At the PET-OMat-S (machine-learned potential) level, SnHf3C2Ge2 (space group P3m1, no. 156) shows an E_f of -0.06 eV per atom. According to rev-vdW-DF2, W2SSe3 (space group P-3m1, no. 164) (P-3m1 order with 20% unlike pairs) has an E_f of -0.65 eV per atom. At the DFT-LDA level, Zr2Ni2GeSi (space group Pmn21, no. 31) shows an E_f of -0.94 eV per atom. At the DFT (PBE) level, Cs3Cl2Br (space group P-6m2, no. 187) shows an E_f of -1.92 eV per atom. At the r2SCAN meta-GGA level, HfSi3O8 (space group R3m, no. 160) (remark: doubtful: it includes the strain energy of another functional's geometry) shows an E_f of -3.12 eV per atom. At the DFT (PBE) level, ScIn2AlN4 (space group C2, no. 5) shows an E_f of -0.46 eV per atom. At the rev-vdW-DF2 level, Au9Ag2CuIn3 (space group P3m1, no. 156) shows an E_f of 0.00 eV per atom. According to DFT (PBE), Ta3SbS10 (space group Pm) has an E_f of -0.49 eV per atom. According to DFT (PBE), YLuO3 (space group P63/mmc) has an E_f of -3.48 eV per atom. At the PBE+U level, NaLi3Ni4O8 (space group C2/m, no. 12) shows an E_f of -1.47 eV per atom. According to MACE-MPA-0 (machine-learned potential), Ga2GeSiO7 (space group Cm) has an E_f of -2.17 eV per atom. According to DFT (PBE), NbWO5 (space group I4mm, no. 107) has an E_f of -2.26 eV per atom. According to MACE-MPA-0 (machine-learned potential), GaAl2AsSb2 (space group Cm) has an E_f of -0.24 eV per atom. At the DFT (PBEsol) level, Zr2HfN3 (space group Immm, no. 71) shows an E_f of -2.18 eV per atom. At the PET-OMat-S (machine-learned potential) level, In2AsSb (space group P3m1, no. 156) shows an E_f of -0.15 eV per atom. According to DFT (PBEsol), Mo3Co2Ni (space group Cmmm, no. 65) has an E_f of -0.01 eV per atom. According to vdW-DF-cx, Zn5S4Se (space group R3m, no. 160) has an E_f of -0.91 eV per atom. According to PBE+U, Cu6MnO4 (space group P42/nmc, no. 137) has an E_f of -0.74 eV per atom. At the MACE-MPA-0 (machine-learned potential) level, Lu2ScAlO6 (space group P4/mmm, no. 123) shows an E_f of -3.14 eV per atom. At the LAK level, CoPd (space group P-6m2, no. 187) (remark: doubtful: it includes the strain energy of another functional's geometry) shows an E_f of 0.11 eV per atom. At the MACE-MPA-0 (machine-learned potential) level, ErCo4Si (space group P-6m2, no. 187) shows an E_f of -0.38 eV per atom. At the PET-OMAD-S (machine-learned potential) level, BiSe3 (space group P4/mmm, no. 123) shows an E_f of 0.15 eV per atom. At the MACE-MPA-0 (machine-learned potential) level, Ba3ZnP2O (space group P4/mmm) shows an E_f of -1.28 eV per atom. At the r2SCAN meta-GGA level, GaInY2As4 (space group P4/mmm, no. 123) shows an E_f of -0.83 eV per atom.